Calculated properties

At the r²SCAN with half a core hole level, an O atom (neighbours Ga at 1.92 Å (which has 4 O), Ga at 1.97 Å (5 O), Ga at 1.98 Å (4 O), In at 2.43 Å (6 O)) in amorphous multicomponent oxide with In, Ga and Zn cations in a mole ratio of 2:3:1 (defect-free, quenched sample 6, 1 eV broadening, energy scale calibrated to ZnO's measured peak) (remark: not checked against measurements; a learned potential made the glass) shows a cross section at the 1st of 2 maxima in the O K-edge NEXAFS spectrum of 1.37 Mb and a cross section at the 2nd of 2 maxima in the O K-edge NEXAFS of 1.25 Mb.